DFT results

a-SiO₂ with an OH site density of 4.1 sites/nm², reaction C5H13O2Si* + H2 → C5H14O2Si + H* at a full inhibitor layer of trimethoxy(propyl)silane (bound by Si(nPr)(OMe)3 + H* → SiC5H13O2* + CH4O; 2.8 per nm²), 1.45 nm² cell, gas at 10 Pa by transition-state theory on ωB97M-V//r²SCAN+rVV10 (remark: r2SCAN+rVV10 missed its lab check on layers' densities and losses; one patch of a glass that a learned potential made; the slab has a lower form) => log10(k_rev/s⁻¹) at 250 °C 1.9, lg of the reactive collision probability at the surface at 250 °C -29.1
a-InGaZnO₄ obtained at a quenching rate of 270 K ps⁻¹, O atom (bonded to 1 In and 2 Ga at 1.80 to 2.24 Å), defect-free, quenched sample 2 by r2SCAN meta-GGA (remark: such values missed their lab check; a learned potential made the glass) => electric quadrupole coupling constant C_Q of the O-17 nucleus 5.16 MHz, quadrupolar asymmetry 0.69
4H-SiC in P63mc, O on C's site next to a vacancy of Si, 4H polytype, charge 0, spin 1, on the hexagonal site of C and the quasi-cubic site of Si, about Cs symmetry, nucleus: Si with 4 C at 1.84 to 1.90 Å, 1.84 Å from the atom with the most spin, mean of 2 alike by r²SCAN on HSE06 geometries => spin-up minus spin-down electron count in the atom's Voronoi cell 0.013 electrons
the aqueous cleavage of the Si-F bond of Si(OSiH3)3-F (a cluster model of fluorinated SiO2) by acid hydrolysis with H3O⁺, 3 further explicit waters, etchant at 1 mol/L, an alternative to the lowest path found, associative path by DLPNO-CCSD(T)/CBS//B3LYP-D4 plus ωB97M-V/SMD solvation (remark: this method missed its lab check; probably too high, as the hydronium must stay beside the bond) => ΔG‡ at 25 °C (maximum rise in G from the reactants or any prior minimum) 126.0 kJ mol⁻¹
InMe3/Ti(0001) adsorption system with no coadsorbates, coverage 0.84 per nm², intact by r²SCAN+rVV10 (remark: this method missed its lab check; partly dissociated, with a bond stretched by over 18%; may include a change of the slab's magnetic state; the slab's magnetism is unchecked; the slab's magnetism is probably much exaggerated; at best metastable, as a reacted form is lower in r2SCAN+rVV10) => energy of adsorption, negative when adsorption is favorable -2.39 eV
near-interface N dangling bond back-bonded to two Si for Si₃N₄ on polar Al₀.₂₅Ga₀.₇₅N faces, 1.8 Å into the amorphous Si3N4 from interface 2, the N face, (000-1), of Al0.25Ga0.75N against Si3N4, total charge 0, reaction: among the atoms of N• + H2, a step that breaks N-H and N-H and forms N-Si, N-H and Si-H by HISS (remark: one path at one site in one model; the dangling bond's spin starts on another atom; the products have a lower arrangement; not checked against measurements) => EFS − EIS 2.17 eV
TaN(10-11) surface reaction CH₂NH* → CH₂N* + H* (ε phase, N-terminated slab) by harmonic transition-state theory on RPBE//rev-vdW-DF2 => log10 k_fwd (s⁻¹) at 200 °C -1.1, log10 k_fwd (s⁻¹) at 300 °C 1.4, log10 k_fwd (s⁻¹) at 400 °C 3.2, log10(k_rev/s⁻¹) at 300 °C, per site at unit coverages -1.2, reactive sticking coefficient at 300 °C (log10) 0.0
ruthenium aluminide (RuAl) in Pm-3m, ruthenium monovacancy (VRu) by DFT (PBEsol) (remark: the same calculation in r2SCAN missed its lab check on diffusion in compounds; uses lower magnetic states in which it wasn't relaxed) => effective formation energy at 300 °C and exact stoichiometry 1.58 eV